Task: estimate the PBEsol result for amorphous Ti48Si12O40 (melt-quenched) (remark: a learned potential made the glass).
Answer: typical distance from Si to the nearest Si 2.47 Å, typical distance from Si to the nearest O 3.05 Å, typical distance from Si to the nearest Ti 2.49 Å, typical distance from O to the nearest O 2.54 Å, typical distance from O to the nearest Ti 1.96 Å and typical distance from Ti to the nearest Ti 2.80 Å

Q: What does PBEsol give for amorphous solid Ru<sub>36</sub>Si<sub>24</sub>O<sub>40</sub> (melt-quenched) (remark: its elements have begun to separate, so it may depend on the cell's size; a learned potential made the glass)?
A: The typical distance from Si to the nearest Si is 2.93 Å, the typical distance from Si to the nearest Ru is 3.04 Å, the typical distance from Si to the nearest O is 1.62 Å, the typical distance from Ru to the nearest Ru is 2.48 Å, the typical distance from Ru to the nearest O is 2.95 Å and the typical distance from O to the nearest O is 2.57 Å.